{"compound": "α-CdSO4", "space_group": "Pmn21", "system": "(100) surface, 9.9 Å film", "method": "DFT-PBEsol", "remark": "doubtful: it includes the strain energy of another functional's geometry", "surface formation energy [J/m²]": 0.52}
{"compound": "tetragonal TaRuCo₂", "space_group": "P4/mmm, No. 123", "system": "neutral Ru-on-Ta antisite defect (Ru_Ta), cell size N_atoms = 32", "method": "MS2", "DOS near EF (about ±0.4 eV) [states/eV per atom]": 0.808}
{"compound": "orthorhombic TaW₂Mo(010) surface", "space_group": "Cmm2, No. 35", "system": "9.0 Å thin film", "method": "DFT-r2SCAN", "WF [eV]": 4.80}
{"compound": "WZ AlAs", "system": "neutral As-site vacancy (V_As), cell size N_atoms = 48", "method": "PBE+D3(BJ)", "total spin moment per cell [μ_B]": 0.999, "largest on-site spin moment [μ_B]": 0.115}
{"compound": "TaIrO4", "space_group": "Pmn21", "system": "Sb substituting for Ta, 25% Sb", "method": "DFT-PBE", "DOS near EF (about ±0.4 eV) [states/eV per atom]": 0.273}
{"compound": "tetragonal ordered TiW₀.₅Mo₀.₅Al₆", "space_group": "I4/mmm, No. 139", "system": "neutral Mo-on-Ti antisite defect (Mo_Ti), cell size N_atoms = 32", "method": "revPBE", "DOS near EF (about ±0.4 eV) [states/eV per atom]": 0.328}
{"compound": "monoclinic ordered FeS₀.₅Te₀.₅", "space_group": "P2₁/m, No. 11", "method": "PBE+D3(BJ)", "remark": "doubtful", "DOS near EF (about ±0.2 eV) [states/eV per atom]": 0.525, "spin polarization near the Fermi level [%]": 7.50, "largest on-site spin moment [μ_B]": 1.797}
{"compound": "hexagonal MgCd₂S₃", "space_group": "P6₃mc, No. 186", "system": "In on the Cd site (In_Cd) (site 2 of 2), 1 out of 12", "method": "DFT-PBE", "substitution energy E_sub [eV]": 1.04}
{"compound": "pyrite-type NiS₂(001) surface", "space_group": "Pa3̄, No. 205", "system": "5.5 Å thin film", "method": "DFT-r2SCAN", "WF [eV]": 5.13}
{"compound": "ZrSn₂S₆", "system": "two-dimensional crystal", "method": "HSE03", "ionization potential (IP) [eV]": 7.17}
{"compound": "trigonal PtPBr", "space_group": "P3m1, No. 156", "system": "two-dimensional crystal, 1-layer slab", "method": "DFT (LDA)", "remark": "doubtful: it includes the strain energy of another functional's geometry", "E_form [eV atom⁻¹]": -0.35}
{"compound": "hexagonal ZrSSe", "space_group": "P6₃mc, No. 186", "system": "P on the S site (P_S), 1 out of 8", "method": "DFT-r2SCAN", "remark": "doubtful", "DOS near EF (about ±0.4 eV) [states/eV per atom]": 0.256}